Simulation summary

compound; symmetry; case; method; remark; work function [eV]
S6Se2Sn3Ta; Pm; 2D form, 2-layer slab; optB86b-vdW; doubtful; 5.5
(110) AlNbNiRu surface; F-43m; 4.3 Å thick layer; GGA-PBEsol; -; 4.4
(001) AuGa5Ti6 surface; Immm; 17.7 Å thick layer; HSE06 hybrid DFT; -; 4.2
SrZn; Pnma; (001) surface, 6.2 Å film; optB88-vdW; -; 2.8
(110) Ga2In3Sn2 surface; C2/m; 9.1 Å thick layer; OFR2; -; 3.9
(100) NbRu3 surface; I4/mmm; 5.8 Å thick layer; HSE03; -; 4.5
(100) Mo6Ti surface; Fmmm; 7.8 Å thick layer; GAM; -; 3.8
(001) CaIn2Ni surface; Cmcm; 15.0 Å thick layer; r2SCAN meta-GGA; -; 4.1
HfSSe9Sn4; -; aluminum dopant on a tin site (site 2 of 4) in a sheet, x_Al = 12.5%; GGA-PBEsol; doubtful; 5.9
(110) Ca3GaZn2 surface; P4/mmm; 7.6 Å thick layer; N12; -; 2.9
(110) BCoNi2 surface; Cmcm; 10.3 Å thick layer; HSE06 hybrid DFT; doubtful; 4.6
Pt3Cu2; P4/m; (110) surface, 4.3 Å film; r2SCAN meta-GGA; -; 5.1
Ti3Cu4Si2; P-62m; (10-10) surface, 5.2 Å film; vdW-DF3-opt2; -; 4.0
(10-11) AgCu8 surface; R-3; 7.6 Å thick layer; SG4; -; 4.3
Mo2Nb3W; -; thin (010)-oriented layer, film thickness ca. 8 Å, Miller indices {100} referred to the underlying tetragonal lattice; r2SCAN meta-GGA; -; 3.8
(110) AgGaZn2 surface; P4/mmm; 4.8 Å thick layer; r2SCAN+D4+SOC; doubtful; 4.4
Ga3NAsSb; Imm2; (100) surface, 5.6 Å film; DFT-LDA; -; 4.8
(010) IrSi2Ti2 surface; C2/m; 5.8 Å thick layer; GGA-PBEsol; -; 4.5
(10-10) CuGe2Pt3Sc3 surface; P-62m; 17.0 Å thick layer; r2SCAN meta-GGA; -; 3.9
Au4Fe; -; thin (101)-oriented layer, parent-cubic {551} orientation, thickness of about 8 Å, with replacement of the outermost gold by mercury; GGA-PBEsol; -; 4.7
(10-10) Ag3In2La surface; P63/mmc; 12.4 Å thick layer; GGA-PBEsol; -; 4.3
(001) SnV surface; I4/mmm; 7.4 Å thick layer; GGA-PBEsol; -; 4.4
(100) CdPb2S3 surface; Imm2; 6.3 Å thick layer; r2SCAN+rVV10; doubtful; 4.5
LaNi3Zn2; -; thin (110)-oriented layer, film thickness ~12 Å, plane indexed on the ordered lattice, Cu replacing the outermost Ni atoms; r2SCAN meta-GGA; -; 3.5